First-principles data

the gas-phase reaction CH3CH2OH + Si(OH)(OSiH3)3 → H2O + Si(OSiH3)3(OCH2CH3) (second reactant: a molecular model of a lone silanol; surface modeled: silica) was studied in PW6B95-D3(BJ)//ωB97X-D3(BJ) (remark: not checked against measurements), where its ΔH_rxn at 298 K equals -7.4 kJ/mol. Within optB88-vdW//PBE0-D3(BJ), the gas-phase reaction Zn(C2H5)(hfac) → Zn + CH3CH2OC(CF3)CHC(CF3)O (hfac: hexafluoroacetylacetonate) (remark: not checked against measurements) is found to have an enthalpy of reaction at 298 K of 158.5 kJ/mol. the gas-phase reaction WO2HI → WO2 + HI was studied in CCSD(T)//PBE0-D3(BJ) (remark: not checked against measurements), where its enthalpy of reaction at 298 K equals 352.5 kJ/mol. the gas-phase reaction Al(N(CH3)2)2(dmap) → Al(CH3N(CH2)CH2CH(CH3)O)(N(CH3)2) + HN(CH3)2 (dmap: 1-dimethylamino-2-propoxide) was studied in RPBE//PBE0-D3(BJ) (remark: not checked against measurements), where its enthalpy of reaction at 298 K equals 123.5 kJ/mol.